Computed values

Within r2SCAN meta-GGA, Ni12In2AlTe2 (space group I4mm) is found to have a density ρ of 8.78 g/cm3, an energy relative to competing phases of 56 meV atom⁻¹, a cohesive energy per atom of 4.21 eV atom⁻¹ and a total DOS at the Fermi energy of 0.56 per eV per atom.
MgNi7Hf4O16 (space group R-3m) was studied in HSE06 hybrid DFT, where its density ρ equals 7.40 g/cm3 and its energy relative to competing phases equals 122 meV atom⁻¹.
Within r2SCAN meta-GGA, Ba2Zr7O16 (space group R-3) is found to have a density ρ of 5.89 g/cm3, an energy relative to competing phases of 34 meV atom⁻¹ and a cohesive energy per atom of 7.21 eV atom⁻¹.
ZnAlVO5 (space group Pnnm) was studied in r2SCAN meta-GGA, where its density ρ equals 3.77 g/cm3, its energy relative to competing phases equals 85 meV atom⁻¹ and its cohesive energy per atom equals 5.49 eV atom⁻¹.
Within r2SCAN meta-GGA, Ba2Y2O5 (space group C2/m) is found to have a density ρ of 5.66 g/cm3, an energy relative to competing phases of 56 meV atom⁻¹ and a cohesive energy per atom of 6.29 eV atom⁻¹.
BaSiN2 (space group Cmce) was studied in r²SCAN+rVV10, where its density ρ equals 5.33 g/cm3, its energy relative to competing phases equals -134 meV atom⁻¹ and its cohesive energy per atom equals 5.61 eV atom⁻¹.
Within r2SCAN meta-GGA, Y2MgRe3 (space group P6_3/mmc) is found to have a density ρ of 10.94 g/cm3, an energy relative to competing phases of 95 meV atom⁻¹, a cohesive energy per atom of 5.53 eV atom⁻¹ and a total DOS at the Fermi energy of 0.58 per eV per atom.
RbYS2 (space group R-3m) was studied in r²SCAN+rVV10, where its density ρ equals 3.67 g/cm3, its energy relative to competing phases equals -205 meV atom⁻¹ and its cohesive energy per atom equals 5.01 eV atom⁻¹.
Within r²SCAN+rVV10, MnIn16Ga18SiAs36 (space group Pm) is found to have a density ρ of 5.44 g/cm3, an energy relative to competing phases of 31 meV atom⁻¹, a cohesive energy per atom of 3.36 eV atom⁻¹ and a total DOS at the Fermi energy of 0.00 per eV per atom.
PdSn (space group Pnma) was studied in r2SCAN meta-GGA, where its density ρ equals 9.59 g/cm3, its energy relative to competing phases equals -45 meV atom⁻¹, its cohesive energy per atom equals 4.16 eV atom⁻¹ and its total DOS at the Fermi energy equals 0.24 per eV per atom.
Within r2SCAN meta-GGA, Re5PtB (space group Cmcm) is found to have a density ρ of 20.09 g/cm3, an energy relative to competing phases of 183 meV atom⁻¹, a cohesive energy per atom of 7.05 eV atom⁻¹ and a total DOS at the Fermi energy of 0.68 per eV per atom.
Within HSE06 hybrid DFT, Ni5RuAl3Te (space group P4/nmm) is found to have a density ρ of 6.73 g/cm3 and an energy relative to competing phases of 108 meV atom⁻¹.
AgCuZnSnTe4 (space group I-4) was studied in r²SCAN+rVV10, where its density ρ equals 6.00 g/cm3, its energy relative to competing phases equals 25 meV atom⁻¹, its cohesive energy per atom equals 3.02 eV atom⁻¹ and its total DOS at the Fermi energy equals 0.03 per eV per atom.
Sr4MgV3O13 (space group P21/m) was studied in r²SCAN+U, where its density ρ equals 3.95 g/cm3 and its energy relative to competing phases equals 83 meV atom⁻¹.
Cu24AsSe6S5 (space group P1) was studied in r2SCAN meta-GGA, where its density ρ equals 6.45 g/cm3, its energy relative to competing phases equals 39 meV atom⁻¹, its cohesive energy per atom equals 3.64 eV atom⁻¹ and its total DOS at the Fermi energy equals 0.17 per eV per atom.
Within r²SCAN+rVV10, HgBe3Te4 (space group Pmn2_1) is found to have a density ρ of 6.14 g/cm3, an energy relative to competing phases of 24 meV atom⁻¹ and a cohesive energy per atom of 3.16 eV atom⁻¹.